DFT results

## BS2 in P2_1/c, (001)-oriented surface, BS2 termination above BS2
r2SCAN+rVV10 results
S surface-atom displacement along the outward normal, referenced to the slab center: 0.04 angstrom
B surface-atom displacement along the outward normal, referenced to the slab center: 0.04 angstrom

## SrGaGe in P63/mmc, (10-10) surface, ending in half a plane of Sr over GaGe
r2SCAN results
Sr surface-atom displacement along the outward normal, referenced to the slab center: -0.12 angstrom

## AlPO4-31 in R-3, (10-10) surface, ending in O (out of 4 O) over AlPO, O, 3 O (out of 4 O) and AlPO3
r2SCAN results
O surface-atom displacement along the outward normal, referenced to the slab center: 0.06 angstrom

## L21 UAu2In, (100)-oriented surface, half a layer of Au termination above UIn
r2SCAN results
Au surface-atom displacement along the outward normal, referenced to the slab center: -0.24 angstrom